Simulation summary

compound, system, theory, remark, G(top) − G(bottom) at 25 °C for the two points that set the ωB97M-V barrier [kJ/mol]
the aqueous cleavage of the Ge-H bond of Ge(GeH3)(SiH3)2-H (a cluster model of SiGe) by F⁻, "3 further explicit waters, etchant at 1 mol/L, direct path with no adduct", B3LYP-D4/C-PCM, this method missed its lab check; ωB97M-V's barriers for Ge and SiGe are far above those from measured etch rates, 181.4